bcc Mo(100) roughened by a compact island of about half a monolayer of its own atoms, 159 Å² surface cell by r2SCAN + Boltzmann transport (remark: this method missed its lab check; the bare face reconstructs in this cell) -> 1 − p, with p the Fuchs specularity parameter (0 for specular reflection) 0.820, excess resistivity × film thickness per surface, thick-film limit 10.49 μΩ cm nm
CsCl-type NiAl(110) with one S adatom per surface cell, 93 Å² surface cell by LAK + Boltzmann transport (remark: the same calculation in r2SCAN missed its lab check on pure metals) -> 1 − p, with p the Fuchs specularity parameter (0 for specular reflection) 0.539, current-direction-averaged slope of film resistivity versus inverse thickness per surface, thick-film limit 7.49 μΩ cm nm, one surface's contribution to (ρ − ρ0)d in a thick film with current along [001] 5.97 μΩ cm nm, one surface's contribution to (ρ − ρ0)d in a thick film with current along [11̄0] 9.02 μΩ cm nm, σ_diff per defect 29.0 Å², Δ(ρt)/nd with nd in nm⁻² (clean surface as reference) 4.04 μΩ cm nm
MnP-type NiSi(010) with one F adatom per surface cell, 114 Å² surface cell by PBEsol + Boltzmann transport (remark: the same calculation in r2SCAN missed its lab check on pure metals) -> 1 − p, with p the Fuchs specularity parameter (0 for specular reflection) 0.560, current-direction-averaged slope of film resistivity versus inverse thickness per surface, thick-film limit 12.16 μΩ cm nm, one surface's contribution to (ρ − ρ0)d in a thick film with current along [100] 9.04 μΩ cm nm, one surface's contribution to (ρ − ρ0)d in a thick film with current along [001] 15.28 μΩ cm nm, σ_diff per defect 18.9 Å², Δ(ρt)/nd with nd in nm⁻² (clean surface as reference) 4.11 μΩ cm nm
CsCl-structured OsAl(110) dosed with 15.7 O atoms per nm² at random positions and annealed, mean of 2 samples, 102 Å² surface cell by r2SCAN + Boltzmann transport (remark: this method missed its lab check on pure metals; the bare face reconstructs in this cell) -> 1 − p, with p the Fuchs specularity parameter (0 for specular reflection) 0.718, current-direction-averaged slope of film resistivity versus inverse thickness per surface, thick-film limit 7.86 μΩ cm nm, one surface's contribution to (ρ − ρ0)d in a thick film with current along [001] 3.92 μΩ cm nm, one surface's contribution to (ρ − ρ0)d in a thick film with current along [11̄0] 11.79 μΩ cm nm
Ta/Rh(100) (fcc) with one Ta adatom per cell, 116 Å² surface cell by PBEsol + Boltzmann transport (remark: the same calculation in r2SCAN missed its lab check) -> 1 − p, with p the Fuchs specularity parameter (0 for specular reflection) 0.528, excess resistivity × film thickness per surface, thick-film limit 3.54 μΩ cm nm, σ_diff per defect 17.1 Å², Δ(ρt)/nd with nd in nm⁻² (clean surface as reference) 1.15 μΩ cm nm
CsCl-type IrAl(110) with 15.8 O atoms per nm², deposited at random and annealed, mean of 2 samples, 101 Å² surface cell by PBEsol + spin-orbit coupling + Boltzmann transport (remark: the same calculation in r2SCAN missed its lab check on pure metals; a wider cell would probably scatter more) -> 1 − p, with p the Fuchs specularity parameter (0 for specular reflection) 0.460, current-direction-averaged slope of film resistivity versus inverse thickness per surface, thick-film limit 19.98 μΩ cm nm, one surface's contribution to (ρ − ρ0)d in a thick film with current along [001] 16.79 μΩ cm nm, one surface's contribution to (ρ − ρ0)d in a thick film with current along [11̄0] 23.05 μΩ cm nm
Pnma Rh2Si(010) under a thin melt-quenched TiN layer, layer of 45 atoms per nm², mean of 2 samples, 80 Å² surface cell by r2SCAN + Boltzmann transport (remark: this method missed its lab check on pure metals; a learned potential made the layer; so thin a layer can crystallize, which makes the result depend on the cell; a wider cell would probably scatter more) -> 1 − p, with p the Fuchs specularity parameter (0 for specular reflection) 0.674, current-direction-averaged slope of film resistivity versus inverse thickness per surface, thick-film limit 15.85 μΩ cm nm, one surface's contribution to (ρ − ρ0)d in a thick film with current along [100] 21.14 μΩ cm nm, one surface's contribution to (ρ − ρ0)d in a thick film with current along [001] 10.55 μΩ cm nm
F/Al(111) (fcc) with one F adatom per cell, 111 Å² surface cell by r2SCAN + Boltzmann transport (remark: this method missed its lab check) -> 1 − p, with p the Fuchs specularity parameter (0 for specular reflection) 0.494, excess resistivity × film thickness per surface, thick-film limit 4.67 μΩ cm nm, σ_diff per defect 1.9 Å², Δ(ρt)/nd with nd in nm⁻² (clean surface as reference) 0.18 μΩ cm nm
rough surface formed by placing 0.5 ML of RuAl atoms on randomly chosen lattice sites atop CsCl-structure RuAl(110), mean of 2 samples, 101 Å² surface cell by LAK + Boltzmann transport (remark: the same calculation in r2SCAN missed its lab check on pure metals; a lower electronic state was found but not used) -> 1 − p, with p the Fuchs specularity parameter (0 for specular reflection) 0.772, current-direction-averaged slope of film resistivity versus inverse thickness per surface, thick-film limit 8.46 μΩ cm nm, one surface's contribution to (ρ − ρ0)d in a thick film with current along [001] 4.64 μΩ cm nm, one surface's contribution to (ρ − ρ0)d in a thick film with current along [11̄0] 12.28 μΩ cm nm
fcc Ir(100) dosed at random with H to 7.6 atoms/nm² and then annealed, mean of 2 samples, 118 Å² surface cell by PBEsol + Boltzmann transport (remark: the same calculation in r2SCAN missed its lab check) -> 1 − p, with p the Fuchs specularity parameter (0 for specular reflection) 0.419, excess resistivity × film thickness per surface, thick-film limit 3.08 μΩ cm nm
SiO₂/Cu(110) interface with fcc Cu and a thin melt-quenched SiO₂ layer, layer of 39 atoms per nm², mean of 2 samples, 108 Å² surface cell by LAK + Boltzmann transport (remark: the same calculation in r2SCAN missed its lab check; a learned potential made the layer) -> 1 − p, with p the Fuchs specularity parameter (0 for specular reflection) 0.358, current-direction-averaged slope of film resistivity versus inverse thickness per surface, thick-film limit 4.72 μΩ cm nm, one surface's contribution to (ρ − ρ0)d in a thick film with current along [11̄0] 4.48 μΩ cm nm, one surface's contribution to (ρ − ρ0)d in a thick film with current along [001] 4.96 μΩ cm nm
fcc Cu(100) surface covered by a thin Ta layer quenched from the melt, layer of 26 atoms per nm², mean of 2 samples, 102 Å² surface cell by r2SCAN + Boltzmann transport (remark: this method missed its lab check; a learned potential made the layer; so thin a layer can crystallize, which makes the result depend on the cell) -> 1 − p, with p the Fuchs specularity parameter (0 for specular reflection) 0.992, excess resistivity × film thickness per surface, thick-film limit 11.32 μΩ cm nm
D019 Al3Y(0001) with a flat, clean surface, primitive surface cell by r2SCAN + Boltzmann transport (remark: this method missed its lab check on pure metals) -> 1 − p, with p the Fuchs specularity parameter (0 for specular reflection) 0.320, excess resistivity × film thickness per surface, thick-film limit 19.18 μΩ cm nm, non-specularity 1 − p of electron scattering, unrelaxed geometry (0 if specular) 0.313, surface-scattering contribution to the resistivity–thickness product per surface, thick-film limit, for fully diffuse scattering (p = 0) 59.98 μΩ cm nm
pristine Al-terminated (0001) surface of P63/mmc Al₃Ir, cut with its top layer 1.32 Å above the next (Al/Ir) layer, primitive surface cell by PBEsol + Boltzmann transport (remark: the same calculation in r2SCAN missed its lab check on pure metals) -> 1 − p, with p the Fuchs specularity parameter (0 for specular reflection) 0.003, excess resistivity × film thickness per surface, thick-film limit 0.20 μΩ cm nm, non-specularity 1 − p of electron scattering, unrelaxed geometry (0 if specular) 0.005, surface-scattering contribution to the resistivity–thickness product per surface, thick-film limit, for fully diffuse scattering (p = 0) 68.47 μΩ cm nm
hcp Ru(112̄0) with a thin melt-quenched TaN overlayer, layer of 45 atoms per nm², mean of 2 samples, 80 Å² surface cell by r2SCAN + Boltzmann transport (remark: this method missed its lab check; a learned potential made the layer) -> 1 − p, with p the Fuchs specularity parameter (0 for specular reflection) 0.721, current-direction-averaged slope of film resistivity versus inverse thickness per surface, thick-film limit 5.55 μΩ cm nm, one surface's contribution to (ρ − ρ0)d in a thick film with current along [0001] 3.11 μΩ cm nm, one surface's contribution to (ρ − ρ0)d in a thick film with current along [11̄00] 7.99 μΩ cm nm
Ru(0001) surface of hcp Ru with one chemisorbed Ti atom per cell, 101 Å² surface cell by r2SCAN + Boltzmann transport (remark: this method missed its lab check) -> 1 − p, with p the Fuchs specularity parameter (0 for specular reflection) 0.435, excess resistivity × film thickness per surface, thick-film limit 3.11 μΩ cm nm, σ_diff per defect 40.5 Å², Δ(ρt)/nd with nd in nm⁻² (clean surface as reference) 2.90 μΩ cm nm
C54 TiSi2(001) under a thin melt-quenched SiC layer, layer of 45 atoms per nm², mean of 2 samples, 157 Å² surface cell, with a the shortest axis and c the longest by r2SCAN + Boltzmann transport (remark: this method missed its lab check on pure metals; a learned potential made the layer; the bare face reconstructs in this cell) -> 1 − p, with p the Fuchs specularity parameter (0 for specular reflection) 0.786, current-direction-averaged slope of film resistivity versus inverse thickness per surface, thick-film limit 12.91 μΩ cm nm, one surface's contribution to (ρ − ρ0)d in a thick film with current along [100] 14.28 μΩ cm nm, one surface's contribution to (ρ − ρ0)d in a thick film with current along [010] 11.52 μΩ cm nm
Al-terminated C2/m CuAl(001) roughened by a half-monolayer strip of its own atoms between two straight steps, cut with its top layer 0.22 Å above the next (Al) layer, termination variant 1, steps about 12.0 Å apart, 97 Å² surface cell, cell with β = 125° by r2SCAN + Boltzmann transport (remark: this method missed its lab check on pure metals; the bare face reconstructs in a wider cell) -> 1 − p, with p the Fuchs specularity parameter (0 for specular reflection) 0.716, current-direction-averaged slope of film resistivity versus inverse thickness per surface, thick-film limit 16.78 μΩ cm nm, thickness times the resistivity added by one surface of a thick film, for [010] current running along the steps 7.68 μΩ cm nm, single-surface contribution to Δρ·d in a thick film with [100] current transverse to the steps 25.66 μΩ cm nm
Al/Ti-terminated D022 Al3Ti(001) with a flat, clean surface, primitive surface cell by r2SCAN + Boltzmann transport (remark: this method missed its lab check on pure metals) -> 1 − p, with p the Fuchs specularity parameter (0 for specular reflection) 0.115, excess resistivity × film thickness per surface, thick-film limit 2.76 μΩ cm nm, non-specularity 1 − p of electron scattering, unrelaxed geometry (0 if specular) 0.098, surface-scattering contribution to the resistivity–thickness product per surface, thick-film limit, for fully diffuse scattering (p = 0) 24.00 μΩ cm nm
Al₂O₃/Al(100) interface with fcc Al and a thin melt-quenched Al₂O₃ layer, layer of 51 atoms per nm², mean of 2 samples, 128 Å² surface cell by PBEsol + Boltzmann transport (remark: the same calculation in r2SCAN missed its lab check; a learned potential made the layer) -> 1 − p, with p the Fuchs specularity parameter (0 for specular reflection) 0.731, excess resistivity × film thickness per surface, thick-film limit 7.74 μΩ cm nm
Al-terminated fluorite AuAl2(111) with a flat, clean surface, cut with its top layer 0.87 Å above the next (Au) layer, primitive surface cell by LAK + Boltzmann transport (remark: the same calculation in r2SCAN missed its lab check on pure metals) -> 1 − p, with p the Fuchs specularity parameter (0 for specular reflection) 0.556, excess resistivity × film thickness per surface, thick-film limit 11.28 μΩ cm nm, non-specularity 1 − p of electron scattering, unrelaxed geometry (0 if specular) 0.582, surface-scattering contribution to the resistivity–thickness product per surface, thick-film limit, for fully diffuse scattering (p = 0) 20.30 μΩ cm nm
fcc Ir(111) under a thin melt-quenched SiC layer, layer of 45 atoms per nm², mean of 2 samples, 102 Å² surface cell by r2SCAN + Boltzmann transport (remark: this method missed its lab check; a learned potential made the layer) -> 1 − p, with p the Fuchs specularity parameter (0 for specular reflection) 0.742, excess resistivity × film thickness per surface, thick-film limit 4.35 μΩ cm nm
C40 NbSi2(0001) with a flat, clean surface, primitive surface cell by r2SCAN + Boltzmann transport (remark: this method missed its lab check on pure metals) -> 1 − p, with p the Fuchs specularity parameter (0 for specular reflection) 0.139, current-direction-averaged slope of film resistivity versus inverse thickness per surface, thick-film limit 4.07 μΩ cm nm, thickness times the resistivity added by one surface of a thick film, for current along whichever of two perpendicular surface axes is less resistive 3.39 μΩ cm nm, thick-film (ρ − ρ_bulk)·d per surface for current along the more resistive of two perpendicular in-plane axes 4.75 μΩ cm nm, non-specularity 1 − p of electron scattering, unrelaxed geometry (0 if specular) 0.149, surface-scattering contribution to the resistivity–thickness product per surface, thick-film limit, for fully diffuse scattering (p = 0) 29.39 μΩ cm nm
hcp Ru(11-20) under a thin melt-quenched SiO2 layer deposited with about 4 extra O atoms per nm², layer of 41 atoms per nm², mean of 2 samples, 80 Å² surface cell by r2SCAN + Boltzmann transport (remark: this method missed its lab check; a learned potential made the layer) -> 1 − p, with p the Fuchs specularity parameter (0 for specular reflection) 0.831, current-direction-averaged slope of film resistivity versus inverse thickness per surface, thick-film limit 6.40 μΩ cm nm, one surface's contribution to (ρ − ρ0)d in a thick film with current along [0001] 3.32 μΩ cm nm, one surface's contribution to (ρ − ρ0)d in a thick film with current along [11̄00] 9.48 μΩ cm nm